{"compound": "LaEu2Rh", "space_group": "Cmcm", "method": "r2SCAN", "field gradient Vzz (La) [×10²¹ V/m²]": -2.73, "field gradient's asymmetry (La)": 0.28, "quadrupole coupling size (La) [MHz]": 13.6, "highest NQR line (La) [MHz]": 2.89, "field gradient Vzz (Eu) [×10²¹ V/m²]": 6.00, "field gradient's asymmetry (Eu)": 0.24}